Computed values

Compound, Space group, System, Theory, Remark, Result
Ti6Al2O, Fm-3m, -, LDA, -, volume 14.3 Å3/atom
NiLaB₂, Amm2, -, HSE06, -, transverse sound velocity v_t of the polycrystalline aggregate 2.980 km/s; Debye temperature derived from elastic moduli 399.3 K
CaSr₇N₄, R3m, -, PET-MAD-S 1.6 (machine-learned potential), -, lowest optical-branch frequency at the BZ center (negative for an imaginary mode) 90.64 cm⁻¹
TlNO₃, R3m, -, PBEsol, -, calculated electronic band gap 3.02 eV
SnV, P2₁3, -, HSE06, -, calculated electronic band gap 0.00 eV
AlIn₃As₂Sb₂, Pmm2, -, r²SCAN0, -, calculated electronic band gap 1.45 eV
Ga₃ZrHf₅N₃, Cm, -, PBEsol, -, longitudinal wave speed c_L in a polycrystal 5.266 km/s; transverse sound velocity v_t of the polycrystalline aggregate 3.119 km/s; Debye temperature derived from elastic moduli 414.5 K
Mn₂SrF₆, P-31m, -, HSE06, -, elastic stiffness coefficient c44 35.04 GPa; maximum spin magnetic moment on a single atom 4.471 Bohr magnetons; VRH Poisson's ratio 0.332; longitudinal wave speed c_L in a polycrystal 5.098 km/s; transverse sound velocity v_t of the polycrystalline aggregate 2.557 km/s; Debye temperature derived from elastic moduli 343.0 K
GaNi₂V, P4/mmm, -, vdW-DF-C09, -, density of states N(E) averaged over approximately E_F ± 0.2 eV 0.941 states/eV per atom; average Fermi velocity 3.185 10⁵ m/s
Sn₂La₄Ca₂CN, I4/mmm, -, PBEsol, without LO-TO splitting, highest optical phonon frequency at Γ 400 cm⁻¹
Ga₂InAg₃O₆, C2/m, -, PBEsol, -, transverse sound velocity v_t of the polycrystalline aggregate 2.420 km/s; Debye temperature derived from elastic moduli 347.3 K
SnSi₅C₆, P-4m2, -, HSE06, -, calculated smallest direct gap 2.009 eV
AlIn₂Sc₂N₅, R-3m, -, LDA, -, electron effective mass m* 0.43 m_0
MgZrIrAl, F-43m, on the lattice of MgZrIrIn, CAM-B3LYP, -, calculated smallest direct gap 4.171 eV
SiO₂, P2₁/c, under biaxial strain of +1.5% in the (100) plane, non-SCC DFTB (tight binding), -, strain energy 0.569 meV per atom; average in-plane stress (σ_xx + σ_yy)/2 (tensile > 0) 0.616 GPa
Ga₄Ni₃CoGe₄, I-42m, -, LDA, doubtful: it includes the strain energy of another functional's geometry, enthalpy of mixing ΔH_mix from the P4/nmm end members CoGaGe and NiGaGe 3.713 meV per atom
HgIn2TeSe3, Cm, -, PBEsol, -, E_form -0.39 eV per atom
MoWV₂Ta₂, P4mm, -, LDA, -, E_form -0.07 eV per atom
Mo₅Ta, Cmmm, under biaxial strain of -1% in the (001) plane, HSE06, -, lowest optical-branch frequency at the BZ center (negative for an imaginary mode) 165.8 cm⁻¹
GaAg₂Sr, R-3m, [1-100] axis strained uniaxially by -0.8%, SevenNet-0 (machine-learned potential), -, strain energy 0.263 meV per atom; applied uniaxial stress (σ > 0 for tension) -0.423 GPa
Ba₃GeO₅, P-43m, -, HSE06, -, calculated electronic band gap 3.88 eV
LaCaBa₁₀, I4/mmm, under biaxial strain of -1% in the (100) plane, HSE06, -, density of states N(E) averaged over approximately E_F ± 0.4 eV 1.259 states/eV per atom; strain energy 0.820 meV per atom; average in-plane stress (σ_xx + σ_yy)/2 (tensile > 0) -0.194 GPa
GaZnAgSr, R3m, -, PET-OMat-S (machine-learned potential), -, lowest optical-branch frequency at the BZ center (negative for an imaginary mode) 61.95 cm⁻¹
CrWSb4, I422, -, OFR2, -, total magnetic moment per atom 0.43 μ_B/atom